crystal  symmetry  theory  result
orthorhombic Ti3Co3IrAl  C2221, #20  r2SCAN  formation energy -0.67 eV per atom
orthorhombic FeMnNi3  Cmcm, #63  TM  net magnetic moment 1.71 μB per atom
monoclinic CdSbSe2I  C2/m, #12  SevenNet-0 (machine-learned potential)  bulk modulus 13 GPa
orthorhombic YC  Cmcm, #63  HSE06  volume 16.0 Å³ per atom